First-principles data

We ran SCAN+rVV10 on Cs2Rb2HgBi2 (R-3m) (remark: doubtful: it includes the strain energy of another functional's geometry) and found that its enthalpy of formation is -0.47 eV/atom.
When Li$_{2}$SrSe$_{2}$ (P$\bar{3}$m1) is calculated with LDA (remark: doubtful: it includes the strain energy of another functional's geometry), the enthalpy of formation is -1.61 eV/atom.
When Zn2Mg2SSeTe2 (P-4) is calculated with MACE-MPA-0+D3(BJ) (machine-learned potential), the enthalpy of formation is -0.81 eV/atom.
When Sr$_{5}$CaAs$_{4}$P$_{2}$ (Amm2) is calculated with LDA (remark: doubtful: it includes the strain energy of another functional's geometry), the enthalpy of formation is -1.17 eV/atom.
When SmSF (P4/nmm) is calculated with r2SCAN, the enthalpy of formation is -3.12 eV/atom.
When Nb$_{2}$WRuO$_{8}$ (Cmmm) is calculated with HSE06 (remark: doubtful: it includes the strain energy of another functional's geometry), the enthalpy of formation is -2.10 eV/atom.
When Hf$_{10}$Ga$_{6}$C (P$\bar{3}$1m) is calculated with r2SCAN+SOC (remark: doubtful: it includes the strain energy of another functional's geometry), the enthalpy of formation is -0.63 eV/atom.
When Cd$_{3}$Zn$_{3}$S$_{4}$Se$_{2}$ (C2) is calculated with r2SCAN+SOC (remark: doubtful: it includes the strain energy of another functional's geometry), the enthalpy of formation is -0.85 eV/atom.
When Mg5Zr2Ta2 (Immm) is calculated with r2SCAN, the enthalpy of formation is 0.12 eV/atom.
When Ca$_{6}$SeTe$_{5}$ (C2/m) is calculated with PBEsol, the enthalpy of formation is -1.71 eV/atom.
When NbV$_{3}$O$_{10}$ (P1) is calculated with mBEEF (remark: doubtful: it includes the strain energy of another functional's geometry), the enthalpy of formation is -2.56 eV/atom.
We ran r2SCAN+SOC on Sc$_{5}$GeTe$_{4}$ (I4/m) (remark: doubtful: it includes the strain energy of another functional's geometry) and found that its enthalpy of formation is -1.28 eV/atom.
We ran r2SCAN+D3(BJ)-ATM on YAu$_{8}$Al$_{2}$ (C2/m) and found that its enthalpy of formation is -0.43 eV/atom.
When Mo$_{2}$Cr$_{3}$C$_{2}$ (C2/m) is calculated with HSE06, the enthalpy of formation is 0.38 eV/atom.
We ran SevenNet-0 (machine-learned potential) on TiPtS$_{4}$ (I4$_{1}$md) and found that its enthalpy of formation is -0.62 eV/atom.
We ran rev-vdW-DF2 on HfZrTi$_{2}$S$_{8}$ (C2/m) (remark: doubtful: it includes the strain energy of another functional's geometry) and found that its enthalpy of formation is -1.57 eV/atom.
We ran TPSS on YZr$_{3}$Al$_{8}$ (P3m1) (remark: doubtful: it includes the strain energy of another functional's geometry) and found that its enthalpy of formation is -0.54 eV/atom.
When Al$_{4}$Si$_{2}$SeS (I$\bar{4}$) is calculated with HSE06, the enthalpy of formation is -0.40 eV/atom.
We ran HSE06 on Ir$_{3}$PtGa$_{4}$ (P4/mmm) (remark: doubtful: it includes the strain energy of another functional's geometry) and found that its enthalpy of formation is -0.60 eV/atom.
When La$_{2}$NiAgZn (P2$_{1}$/m) is calculated with r2SCAN+rVV10, the enthalpy of formation is -0.31 eV/atom.
When Mg7In (P-6m2) is calculated with r2SCAN, the enthalpy of formation is -0.04 eV/atom.
We ran PET-OMat-S (machine-learned potential) on MoW3Si4Ge4 (Immm) and found that its enthalpy of formation is -0.14 eV/atom.
We ran PBEsol on Zr2PdGa (P4/mmm) and found that its enthalpy of formation is -0.62 eV/atom.
When Cr$_{2}$NbMoN$_{4}$ (P3m1) is calculated with r2SCAN, the enthalpy of formation is -0.62 eV/atom.